Simulation summary

We ran r2SCAN+D3(BJ) on ZrSnSe3Te [Cc, no. 9] (remark: doubtful: it includes the strain energy of another functional's geometry) and found that its formation energy referenced to the Cc phases of Zr2Se3Te and Sn2Se3Te is 29.01 meV per atom.